Calculated properties

Sc₅RuAu₄(101) surface in P4/mmm, 12.9 Å film by r²SCAN => average nearest-neighbor distance 2.782 Å, film thickness t from the outermost nuclear positions 12.41 Å, separation of the closest pair of atoms 2.523 Å
AgIn₁₂Bi₆(10-11) surface in R-3, 16.2 Å film by GGA-PBEsol (remark: doubtful: the cells may differ in a second way, such as a distortion that only some of them made, so their differences needn't come from the stated change) => average nearest-neighbor distance 3.045 Å, separation of the closest pair of atoms 2.918 Å
RbSrCl₃(001) surface in Pnma, 15.2 Å film by r²SCAN => average nearest-neighbor distance 2.932 Å, film thickness t from the outermost nuclear positions 13.85 Å, separation of the closest pair of atoms 2.779 Å
Sc₆Ru₅Ge(001) surface in Immm, 20.2 Å film by r²SCAN => average nearest-neighbor distance 2.736 Å, film thickness t from the outermost nuclear positions 18.24 Å, separation of the closest pair of atoms 2.658 Å
TiVN(11-20) surface in P3m1, 8.7 Å film by GGA-PBEsol => average nearest-neighbor distance 1.959 Å, film thickness t from the outermost nuclear positions 7.240 Å, separation of the closest pair of atoms 1.863 Å
MnCo₅Ga₂(100) surface in I4/mmm, 10.0 Å film by GGA-PBEsol => average nearest-neighbor distance 2.379 Å, film thickness t from the outermost nuclear positions 8.490 Å, separation of the closest pair of atoms 2.305 Å
NbTi2Te6 in C2/m, sheet, 2 layers by r2SCAN+D3(BJ) => average nearest-neighbor distance 2.767 Å, thickness between the outermost atoms 10.49 Å, mean spacing of neighbouring layers 6.934 Å
Cr₂MnZnF₈(100) surface in C2/m, 3.4 Å film by r²SCAN (remark: not the ground state) => average nearest-neighbor distance 2.018 Å, film thickness t from the outermost nuclear positions 2.367 Å, separation of the closest pair of atoms 1.956 Å
Pd₂AuAg₂In₂(110) surface in C2/m, 11.3 Å film by r²SCAN => average nearest-neighbor distance 2.747 Å, film thickness t from the outermost nuclear positions 10.37 Å, separation of the closest pair of atoms 2.685 Å
Y₃CoTe(010) surface in P2₁/m, 3.9 Å film by GGA-PBEsol => average nearest-neighbor distance 2.533 Å, film thickness t from the outermost nuclear positions 2.724 Å, separation of the closest pair of atoms 2.171 Å
VPd₃(111) surface in Pm-3m, 4.4 Å film by r²SCAN => average nearest-neighbor distance 2.555 Å, film thickness t from the outermost nuclear positions 2.322 Å, separation of the closest pair of atoms 2.555 Å
BaAl2Si2 in I4/mmm, (101) surface, 12.0 Å film by GGA-PBEsol => average nearest-neighbor distance 2.682 Å, film thickness t from the outermost nuclear positions 10.77 Å, separation of the closest pair of atoms 2.443 Å
Sn₃Ge₅C₂(100) surface in Imm2, 7.7 Å film by r²SCAN => average nearest-neighbor distance 2.278 Å, film thickness t from the outermost nuclear positions 7.202 Å, separation of the closest pair of atoms 1.933 Å
Ca₃Cu₂O₅(010) surface in Immm, 3.8 Å film by r²SCAN => average nearest-neighbor distance 2.009 Å, film thickness t from the outermost nuclear positions 2.488 Å, separation of the closest pair of atoms 1.879 Å
CoNiAs in Pnma, (010) surface, 5.2 Å film by r²SCAN => average nearest-neighbor distance 2.279 Å, film thickness t from the outermost nuclear positions 3.812 Å, separation of the closest pair of atoms 2.228 Å
tetragonal yttrium niobate(101) surface in I4₁/a, 9.3 Å film by r²SCAN => average nearest-neighbor distance 1.935 Å, film thickness t from the outermost nuclear positions 8.575 Å, separation of the closest pair of atoms 1.830 Å